crystal, case, theory, remark, quadrupole coupling C_Q of ¹¹⁵In [MHz], field-gradient asymmetry η
a-InGaZnO₄ model prepared by cooling at 3 K/ps, "In atom (bonded to 5 O; 3.63 Å from the defect) at an O vacancy holding one H (charge -1; as H on metal; the missing O was bonded to 1 In and 2 Ga; nearest metals Ga at 1.6 Å, In at 1.6 Å, Ga at 2.2 Å, In at 3.1 Å and Ga at 3.6 Å)", r2SCAN, "such values missed their lab check, which had only other elements; a learned potential made the glass; metals trap two of the electrons, and in HSE06 such forms are almost never as stable as charge +1; the sign means little, as η is near 1", -254, 0.90